Calculated properties

According to GGA-PBEsol, SrIrNiP₂ [I4̄m2, no. 119] has a volume of 17.3 A^3/atom. According to r²SCAN, Ta₃Be₂ [P4/mbm, no. 127] has a mean density of states in a window of roughly ±0.2 eV centred on EF of 0.745 states/eV per atom. According to PET-MAD-S 1.6 (machine-learned potential), GaAl₃As₃Sb [P3m1, no. 156] (+2.4% (0001) biaxial strain, out-of-plane dimension fixed) (remark: without LO-TO splitting) has a highest Γ-point phonon frequency of 362 cm-1. According to r²SCAN, K₂NaAu₃C₆ [C2/m, no. 12] has a total (electronic + ionic) dielectric constant of 8.5. According to LDA, Pb₃S₂Se [C2/c, no. 15] ((001)-plane biaxial strain: -0.8%) has a strain energy per atom of 0.625 meV atom⁻¹ and an average in-plane stress (tensile positive) of -0.515 GPa. At the GGA-PBEsol level, BaLa₂Pt₃Sn₃ [R32, no. 155] shows a mean density of states in a window of roughly ±0.4 eV centred on EF of 0.618 states/eV per atom and a maximum zone-centre phonon frequency ω_max of the modelled cell of 187.8 cm-1. According to r²SCAN, Hg₂Zn₃S₂Se₃ [R3m, no. 160] has a directionally averaged hole effective mass (harmonic mean) of 0.215 m0. At the r²SCAN level, AuSnSb [P3m1, no. 156] (at 6 GPa) shows a lowest optical phonon frequency at Γ (imaginary shown as negative) of 106.9 cm-1. According to PET-OMAD-S (machine-learned potential), Hg2Zn2STe2Se [Pm] has a B0 of 50 GPa. At the HSE06+BSE level, normal spinel magnesium gallate shows a refractive index n at 589 nm with electron-hole interaction of 1.950. Measurements on it find a refractive index of 1.88 (spinel, single crystal, at 600 nm, ellipsometry). According to optB88-vdW, Al₂SnSi₃O₁₁ [P1, no. 1] has a calculated E_gap of 2.40 eV. At the r²SCAN level, GeP₂ (germanium diphosphide) [Pa3̄, no. 205] shows a mean density of states in a window of roughly ±0.4 eV centred on EF of 0.229 states/eV per atom. At the PET-OMat-S (machine-learned potential) level, Al₂CO (aluminum monoxycarbide) [P4̄m2, no. 115] shows a B0 of 150 GPa. According to SCAN, LiLuS2 [I41/amd] has a volume of 19.2 A^3/atom. At the r2SCAN+D3(BJ)-ATM+SOC level, Rb2ScInBr6 [R-3] shows a formation energy per atom of -1.91 eV atom⁻¹. At the optB86b-vdW level, V₂SbS [R3m, no. 160] shows a formation energy per atom of -0.38 eV atom⁻¹. According to LDA, CdHg3Se4 [R3m] (at 0.5 GPa) has a lowest optical phonon frequency at Γ (imaginary shown as negative) of 19.21 cm-1. At the r²SCAN level, YMgGa [P6₃mc, no. 186] (at 4 GPa) shows a calculated E_gap of 0.00 eV. At the r²SCAN level, AgGaGeSe₄ [I4̄, no. 82] (+2.4% [100] uniaxial strain) shows a strain energy per atom of 1.477 meV atom⁻¹ and a σ_uniaxial (tensile > 0) of 0.778 GPa. According to LDA, BaSc₂Ag₃ [P4/mmm, no. 123] (remark: doubtful: it includes the strain energy of another functional's geometry) has a formation energy per atom of -0.23 eV atom⁻¹. At the r²SCAN level, SrYSi [I4/mmm, no. 139] shows a mean density of states in a window of roughly ±0.2 eV centred on EF of 0.288 states/eV per atom. At the EAM (force field) level, CoAuCu [P3m1, no. 156] shows a volume of 13.6 A^3/atom. According to HISS, BaSrCdSb2 [Cmc21] has a calculated E_gap of 1.20 eV. At the HSE level, Al₂S₃ (aluminum sulfide) [C2/m, no. 12] (remark: without LO-TO splitting) shows a highest Γ-point phonon frequency of 487 cm-1. According to vdW-DF, MgAgAl₄ [C2/m, no. 12] ((001)-plane biaxial strain: +1.6%) (remark: doubtful) has a strain energy per atom of 2.205 meV atom⁻¹. At the r²SCAN level, SnGe2 [P-3m1] (+1% biaxial strain in the (0001) plane) shows a lattice strain Δd/d0 of the (0001) planes of -0.390 %. At the r²SCAN level, MgRuGa [Pmmm, no. 47] shows a mean density of states in a window of roughly ±0.2 eV centred on EF of 0.560 states/eV per atom and an average electron speed at the Fermi level of 4.782 10⁵ m/s. According to SCAN+rVV10, Sn₂AlNbO₆ [Pmm2, no. 25] has a formation energy per atom of -2.37 eV atom⁻¹. At the MACE-MPA-0 (machine-learned potential) level, monoclinic Ba₂BiSbO₆ shows a formation energy per atom of -2.20 eV atom⁻¹. According to r²SCAN, Ti₃MoRu₂ [Cmmm, no. 65] has a lowest optical phonon frequency at Γ (imaginary shown as negative) of 144.0 cm-1. According to HSE, Sc₂MoAl₂Ga [C2/m, no. 12] has a mean density of states in a window of roughly ±0.2 eV centred on EF of 0.520 states/eV per atom. At the r²SCAN level, AgAuSe [P2₁/m, no. 11] shows a maximum zone-centre phonon frequency ω_max of the modelled cell of 227.6 cm-1.